monolayer CuInP$_2$Se$_6$ with a CuInP$_2$S$_6$-type structure, initially polar structure relaxed under -2% biaxial strain, P pointing up / HSE06 on r2SCAN+rVV10 geometries (remark: not checked against measurements) / calculated band gap: 2.14 eV
(CH$_3$)$_3$CNH$_2$* dissociation to CH$_3$C(CH$_2$)(CH$_3$)NH$_2$* and H* on the PhEt-covered Ru(0001) surface (1.3 PhEt/nm²), 1.59 nm² cell, PhEt: ethylbenzene / rev-vdW-DF2 / C-H distance in the transition state (breaking bond): 1.53 Å / magnitude of the transition state's imaginary frequency (rigid slab): 992 cm-1 / net Bader charge on the adsorbate in the transition state: -0.11 e / zero-point correction to the forward barrier: -0.16 eV
Al(CH$_3$)$_3$I adsorbed on Al/Cu-terminated θ-CuAl$_2$(101) / rev-vdW-DF2 (remark: this method missed its lab check) / formation energy (against Al(s), CH4(g), HI(g) and H2(g)): -0.21 eV
amorphous InGaZnO$_4$ with a low mass density of 4.75 g cm⁻³, O atom (bonded to 2 In and 1 Ga; 3.39 Å from the defect) at an O vacancy (charge 0; the missing O was bonded to 2 In and 1 Ga; nearest metals Ga at 1.4 Å, In at 2.0 Å, In at 2.0 Å, Ga at 3.1 Å and Zn at 3.1 Å) / LAK on r2SCAN geometries (remark: such values missed their lab check; a learned potential made the glass) / quadrupole coupling C_Q of ¹⁷O: 4.05 MHz
HfN in #225, interstitial Ir (Ir$_{\mathrm{i}}$) diffusion / r²SCAN / Bader charge of Ir (at the transition state): -0.39 e / magnetic moment of Ir (at the transition state): 0 μB / relaxation volume (at the transition state): 26.7 Å³ / shortest Ir-N distance (at the transition state): 2.03 Å / shortest Ir-Hf distance (at the transition state): 2.25 Å
gaseous LaCl2(OEt), name: dichloro(ethoxo)lanthanum / ωB97M-V//ωB97X-D3(BJ) / La 6s share of the extra electron's orbital in the relaxed anion: 46 % / La 5d share of the extra electron's orbital in the relaxed anion: 33 % / share of the extra electron's orbital in the relaxed anion that lies outside the free atoms' occupied shells: 20 % / root-mean-square radius of the extra electron's orbital in the relaxed anion: 2.6 Å
a-InGaZnO (In:Ga:Zn = 10:1:1), Ga atom (bonded to 4 O at 1.82 to 1.91 Å), defect-free, melt-quenched sample 7 / HSE06 on r2SCAN geometries (remark: such values missed their lab check; a learned potential made the glass) / quadrupole coupling C_Q of ⁷¹Ga: 18.6 MHz
Zn-substituted GaSb (F-43m, 3.12% Zn occupancy on the Ga site, 5.5×10²⁰ cm⁻³), periodically repeated neutral impurity, at the pure host's r2SCAN+rVV10 lattice constants, SOC not included / TASK on r2SCAN geometries (remark: the same calculation in HSE06 missed its lab check) / rise of the absorption edge (undoped host with as many holes in rigid bands): 0.504 eV / optical effective mass (undoped host with as many holes in rigid bands): 0.306 m_e / unscreened plasma energy (undoped host with as many holes in rigid bands): 1.57 eV
rutile TiO2 in P42/mnm, Ir on Ti's site, charge 0, spin 1/2, about C2h symmetry, nucleus: O with 1 Ir at 1.96 Å and 2 Ti at 1.97 to 1.98 Å, 1.96 Å from the atom with the most spin, mean of 2 alike / r2SCAN on HSE06 geometries (remark: in a test radical the isotropic part was over 25% off the all-electron value) / isotropic ¹⁷O hyperfine coupling a: -9.18 MHz / axial ¹⁷O hyperfine coupling b (A∥ = a + 2b): -12.6 MHz
Al in #225, substitutional Co (CoAl) / optB86b-vdW on r2SCAN geometries (remark: not checked against measurements) / solution energy (against bulk Co): -0.63 eV
Al$_3$Ni$_2$ in #164, F at a vacancy of Ni near Ni on Al's site, single substitution at one Al site, Wyckoff 2d / RPBE (remark: not checked against measurements) / formation energy relative to that of off-center F on Al's site, at the 2d Al site: -0.44 eV
distorted cubic TaN(100) without adsorbates, O atom (bonded to C; one of 2 alike) of intact adsorbed W(CO)6, surface concentration Γ = 0.65 nm⁻² / PBEsol ΔSCF on r2SCAN+rVV10 geometries (remark: its lab check passed, but had no case like this; the thin slab distorts; the surface is metastable, as it has a lower form; a lower magnetic state wasn't used; the slab is probably too thin, so it may be 0.4 eV off; a charge-transfer final state, so the main line may lie higher) / core-level O 1s binding energy (from the Fermi level, calibrated to one measured line): 532.86 eV
amorphous Ga$_2$O$_3$ (a-Ga$_2$O$_3$), O atom (bonded to 3 Ga; 3.22 Å from the defect) at an O vacancy holding one H (charge -1; as H on metal; the missing O was bonded to 3 Ga; nearest metals Ga at 1.7 Å, Ga at 1.7 Å, Ga at 2.0 Å, Ga at 3.3 Å and Ga at 3.3 Å) / LAK on r2SCAN geometries (remark: such values missed their lab check; a learned potential made the glass; metals trap two of the electrons) / quadrupole coupling C_Q of ¹⁷O: 3.72 MHz
clean Cu(111), surface Cu atom (bonded to 9 Cu, and to N of the adsorbate; 0.2 Å above the adsorbate-free surface's top heavy atom; one of 2 alike) beside the adsorbed product of the step SiH3(NiPr2) → SiH3* + NiPr2*, surface concentration Γ = 1.14 nm⁻² / r2SCAN on r2SCAN+rVV10 geometries (remark: the product may have lower forms) / Bader charge of Cu (ground state): 0.19 e / Bader charge of Cu (with the core hole, counting its charge): 0.68 e
bixbyite Y<sub>2</sub>O<sub>3</sub>, manganese incorporated on the yttrium sublattice, Y site surrounded by 6 O atoms averaging 2.28 Å away, m<sub>tot</sub>(q = +1) = 3 μB, m<sub>tot</sub>(q = 0) = 4 μB / HISS (remark: such values missed their lab check) / emission width at 0 K (electron capture at charge +1): 0.69 eV
GaAs, W substituting for Ga (WGa), charge-neutral, 1 unpaired spin / r²SCAN (remark: rough, as the forces aren't linear in the displacement; the force constants are rough; sensitive to a small gap between the defect's levels) / stretching force constant between W and As (the 4 nearest As): 10.3 eV/Å²